First-principles data

* cubic ordered InSb0.75P0.25 (P-43m, #215): PET-OMAD-S (machine-learned potential) Hill-averaged shear modulus G_H 19.75 GPa, Young's modulus (Voigt–Reuss–Hill average) 52.00 GPa, elastic tensor component C11 64.44 GPa, elastic tensor component C12 38.53 GPa, elastic tensor component C44 26.21 GPa
* hexagonal ZrVS4 (P-6m2, #187), -1% biaxial strain in the (0001) plane: PBE+D3(BJ) a 3.323 angstrom, unit-cell parameter c 11.76 angstrom, volumetric mass density 3.992 g cm⁻³, average nearest-neighbor distance ⟨d_NN⟩ 2.457 angstrom, distance from zirconium to the closest atom in its first coordination shell 2.520 angstrom, maximum distance from Zr to its first-shell neighbors 2.520 angstrom
* B1 zirconium nitride, +1.5% biaxial strain in the (001) plane, other dimensions held: AM05 average DOS within approximately ±0.2 eV of the Fermi level 0.335 states/eV per atom, ⟨v_F⟩ 10.08 10⁵ m/s, strain-induced change in total energy 10.34 meV atom⁻¹, average in-plane normal stress (+ tensile, − compressive) 9.410 GPa
* SnSi5C6 (C2), at 15 GPa: GLLB-SC hole effective mass (harmonic mean over directions) 0.483 m₀
* hexagonal CoCu (P-6m2, #187): DFT (LDA) average DOS within approximately ±0.2 eV of the Fermi level 1.189 states/eV per atom, ⟨v_F⟩ 2.815 10⁵ m/s, near-E_F spin polarization -68.67 %, largest local magnetic moment (spin contribution) 1.516 μ_B
* trigonal ordered Sn0.2Si0.8C (P3m1, #156), -2.4% biaxial strain in the (0001) plane: DFT-PBEsol calculated minimum direct energy gap 2.125 eV
* rutile titanium dioxide: DFT-r2SCAN static dielectric constant 476.0 [expt.: static permittivity = 173 (rutile, single crystal, along the principal crystal axis)]
* hexagonal AgNi3InBi (P-6m2, #187): DFT-PBE calculated band gap 0.00 eV
* cubic Mo4GaSe8 (F-43m, #216), +0.8% biaxial strain in the (001) plane: DFT (LDA) (remark: doubtful: the smearing may have much effect on the result) magnetization M 0.00 μB/atom
* Zn2SeTe (R-3m): DFT-PBEsol average DOS within approximately ±0.2 eV of the Fermi level 0.313 states/eV per atom, ⟨v_F⟩ 6.365 10⁵ m/s
* trigonal Ru2Ir5Co5 (P3m1, #156), +3% biaxial strain in the (10-10) plane, other dimensions held: DFT-PBEsol average DOS within approximately ±0.4 eV of the Fermi level 1.246 states/eV per atom, near-E_F spin polarization -4.49 %, largest local magnetic moment (spin contribution) 1.820 μ_B, strain-induced change in total energy 45.15 meV atom⁻¹, average in-plane normal stress (+ tensile, − compressive) 17.52 GPa
* Nb4AsP3 (C2): DFT-PBE (remark: doubtful) average DOS within approximately ±0.2 eV of the Fermi level 0.123 states/eV per atom
* tetragonal ordered Ba0.5Sr0.5RuO3 (P4/mmm, #123): DFT-PBE volumetric mass density 6.772 g cm⁻³, average nearest-neighbor distance ⟨d_NN⟩ 2.158 angstrom, a 4.004 angstrom, unit-cell parameter c 8.001 angstrom, Ru-site bond length averaged over the 6 nearest neighbours 2.002 angstrom
* Cs2Pb2F3I3 (Pmm2): DFT-PBE calculated minimum direct energy gap 2.621 eV
* monoclinic Bi5Sb3Se12 (Pm, #6), +3.6% shear strain between [100] and [010]: HSE06@PBE calculated minimum direct energy gap 1.475 eV
* tetragonal cadmium oxide (P4_2/mnm, #136): DFT-HSE06 calculated band gap 1.13 eV [expt.: CdO (Fm-3m): optical gap = 2.3 eV (undoped)]
* monoclinic Ni3Sn2Bi2 (C2/m, #12), -3% biaxial strain in the (010) plane: DFT-PBEsol maximum distance from Bi to its first-shell neighbors 2.728 angstrom, perpendicular strain ε_⊥ along the (010) normal 3.052 %
* trigonal Ta3Mo2CrN6 (P3m1, #156): revPBE average DOS within approximately ±0.4 eV of the Fermi level 0.438 states/eV per atom
* trigonal ordered Sc0.5Al0.5N (P3m1, #156), at 15 GPa: DFT-r2SCAN hole effective mass (harmonic mean over directions) 0.416 m₀
* Ba3Pb2SnO9 (Cmmm), at 10 GPa: DFT-PBE (remark: doubtful) average DOS within approximately ±0.4 eV of the Fermi level 0.051 states/eV per atom
* orthorhombic AlB3P4 (Amm2, #38): rVV10 E_f 0.13 eV per atom
* monoclinic Li2VCrO4 (C2/m, #12), +3% uniaxial strain along [001]: DFT-HSE06 largest local magnetic moment (spin contribution) 2.838 μ_B
* orthorhombic Ta3Cr3Ga2 (Pmm2, #25): DFT-r2SCAN (remark: doubtful: it includes the strain energy of another functional's geometry) E_f 0.09 eV per atom
* Sc3InAl2N6 (C2): DFT (LDA) E_f -1.65 eV per atom